Computed values

* GaAl<sub>6</sub>P<sub>7</sub> (space group I-4m2): r2SCAN meta-GGA density 2.592 g cm⁻³, mean nearest-neighbor separation 2.371 Å, a-axis lattice constant 3.874 Å, unit-cell edge length c 38.29 Å, avg. NN distance at the P site (4 neighbors) 2.371 Å
* HfIrPdIn (space group F-43m): r2SCAN meta-GGA density 14.23 g cm⁻³, mean nearest-neighbor separation 2.820 Å, a-axis lattice constant 6.513 Å, avg. NN distance at the Pd site (8 neighbors) 2.820 Å
* NiPtAs<sub>2</sub> (space group P-3m1): r2SCAN meta-GGA density 10.56 g cm⁻³, mean nearest-neighbor separation 2.497 Å, a-axis lattice constant 3.745 Å, unit-cell edge length c 5.225 Å, avg. NN distance at the As site (6 neighbors) 2.528 Å
* SrLaIr (space group Cmcm): DFT (PBEsol) density 7.307 g cm⁻³, mean nearest-neighbor separation 2.978 Å, a-axis lattice constant 3.959 Å, b-axis lattice constant 22.79 Å, unit-cell edge length c 4.220 Å, avg. NN distance at the Ir site (2 neighbors) 2.919 Å
* Pb<sub>2</sub>SiGe<sub>2</sub>C (space group P3m1): r2SCAN meta-GGA density 7.001 g cm⁻³, mean nearest-neighbor separation 2.355 Å, a-axis lattice constant 4.026 Å, unit-cell edge length c 10.14 Å, average distance between Ge and its 4 nearest neighbours 2.500 Å, average distance between C and its 4 nearest neighbours 2.318 Å
* YTiNO<sub>2</sub> (space group I2<sub>1</sub>2<sub>1</sub>2<sub>1</sub>): r2SCAN meta-GGA density 5.289 g cm⁻³, mean nearest-neighbor separation 2.031 Å, a-axis lattice constant 5.460 Å, b-axis lattice constant 5.488 Å, unit-cell edge length c 7.661 Å, avg. NN distance at the Y site (5 neighbors) 2.334 Å
* B1 InN, biaxially strained by -0.8% in the (110) plane: HSE06 hybrid DFT density 8.669 g cm⁻³, mean nearest-neighbor separation 2.301 Å, shortest bond length from In to its first coordination sphere 2.301 Å, longest In bond length in the first coordination shell 2.316 Å, lattice strain perpendicular to the (110) planes 0.504 %; vs experiment: unstrained InN (wurtzite, P63mc): density 6810 kg/m³, or 6.81 g/cm³ (300 K)
* CsKRb<sub>2</sub>Mg<sub>4</sub>P<sub>4</sub> (space group I4mm): r2SCAN meta-GGA density 2.884 g cm⁻³, mean nearest-neighbor separation 2.918 Å, a-axis lattice constant 6.352 Å, unit-cell edge length c 16.10 Å, avg. NN distance at the P site (4 neighbors) 2.638 Å
* AlTaO<sub>4</sub> (space group F-43m): HSE06 hybrid DFT density 3.195 g cm⁻³, mean nearest-neighbor separation 1.760 Å, a-axis lattice constant 8.269 Å, avg. NN distance at the Ta site (4 neighbors) 1.836 Å; vs experiment: AlTaO4 (alumotantite, Pbcn): density 7.47 g/cm³
* LuCN2F (space group Cmcm): r2SCAN meta-GGA density 6.896 g cm⁻³, mean nearest-neighbor separation 1.619 Å, a-axis lattice constant 3.399 Å, b-axis lattice constant 9.060 Å, unit-cell edge length c 7.318 Å, avg. NN distance at the Lu site (9 neighbors) 2.472 Å
* CaInN (space group P4/nmm): r2SCAN meta-GGA density 5.120 g cm⁻³, mean nearest-neighbor separation 2.164 Å, a-axis lattice constant 3.657 Å, unit-cell edge length c 8.193 Å, avg. NN distance at the Ca site (5 neighbors) 2.544 Å
* Nb<sub>3</sub>VFe<sub>4</sub>Sb<sub>4</sub> (space group P-43m): r2SCAN meta-GGA density 8.467 g cm⁻³, mean nearest-neighbor separation 2.540 Å, a-axis lattice constant 5.886 Å, average distance between Nb and its 4 nearest neighbours 2.558 Å, average distance between V and its 4 nearest neighbours 2.523 Å
* Pb2Bi2STe4 (space group R3m): r2SCAN+rVV10 density 7.559 g cm⁻³, mean nearest-neighbor separation 3.008 Å, a-axis lattice constant 4.365 Å, unit-cell edge length c 54.92 Å, avg. NN distance at the Pb site (3 neighbors) 2.910 Å
* pyrite-type PtN<sub>2</sub>, biaxially strained by +2.4% in the (001) plane: r2SCAN meta-GGA density 12.69 g cm⁻³, mean nearest-neighbor separation 1.638 Å, shortest bond length from N to its first coordination sphere 1.416 Å, longest N bond length in the first coordination shell 1.416 Å, lattice strain perpendicular to the (001) planes -0.555 %
* RbNaTeI<sub>6</sub> (space group P312): r2SCAN meta-GGA density 3.800 g cm⁻³, mean nearest-neighbor separation 3.072 Å, a-axis lattice constant 7.985 Å, avg. NN distance at the I site (2 neighbors) 3.076 Å
* Zn<sub>3</sub>SSe<sub>2</sub> (space group Immm): r2SCAN meta-GGA density 5.961 g cm⁻³, mean nearest-neighbor separation 2.572 Å, a-axis lattice constant 3.687 Å, b-axis lattice constant 5.244 Å, unit-cell edge length c 11.13 Å, avg. NN distance at the Zn site (6 neighbors) 2.619 Å
* ordered In0.25Ga0.25Al0.5Sb (space group Cm): r2SCAN meta-GGA density 4.913 g cm⁻³, mean nearest-neighbor separation 2.681 Å, a-axis lattice constant 14.69 Å, b-axis lattice constant 4.424 Å, unit-cell edge length c 7.665 Å, β angle of the conventional unit cell 100.0 degrees
* BaLaSc2O6 (space group Fm-3m): r2SCAN meta-GGA density 5.535 g cm⁻³, mean nearest-neighbor separation 2.224 Å, a-axis lattice constant 8.216 Å, avg. NN distance at the Sc site (6 neighbors) 2.054 Å
* RbScTe<sub>2</sub> (space group P6<sub>3</sub>/mmc): r2SCAN meta-GGA density 4.656 g cm⁻³, mean nearest-neighbor separation 3.136 Å, a-axis lattice constant 4.331 Å, unit-cell edge length c 16.93 Å, avg. NN distance at the Sc site (6 neighbors) 2.973 Å
* Ba<sub>2</sub>Ge (space group Fm-3m): r2SCAN meta-GGA density 4.484 g cm⁻³, mean nearest-neighbor separation 3.469 Å, a-axis lattice constant 8.012 Å, avg. NN distance at the Ba site (4 neighbors) 3.469 Å
* Ca<sub>3</sub>Zn<sub>5</sub>S<sub>5</sub>Se<sub>3</sub> (space group P3m1): r2SCAN meta-GGA density 3.549 g cm⁻³, mean nearest-neighbor separation 2.461 Å, a-axis lattice constant 4.075 Å, unit-cell edge length c 27.48 Å, avg. NN distance at the Ca site (4 neighbors) 2.654 Å
* TiRhAl<sub>6</sub> (space group P4/mmm): r2SCAN meta-GGA density 4.351 g cm⁻³, mean nearest-neighbor separation 2.719 Å, a-axis lattice constant 3.894 Å, unit-cell edge length c 7.871 Å, avg. NN distance at the Rh site (12 neighbors) 2.723 Å
* Sr<sub>2</sub>NiAuN (space group P4/mmm): r2SCAN meta-GGA density 7.123 g cm⁻³, mean nearest-neighbor separation 2.439 Å, a-axis lattice constant 5.381 Å, unit-cell edge length c 3.582 Å, avg. NN distance at the Ni site (2 neighbors) 1.791 Å
* BaPbZr<sub>2</sub>O<sub>6</sub> (space group Imm2): r2SCAN meta-GGA density 6.996 g cm⁻³, a-axis lattice constant 5.921 Å, b-axis lattice constant 8.337 Å, unit-cell edge length c 5.991 Å, average distance between Zr and its 6 nearest neighbours 2.109 Å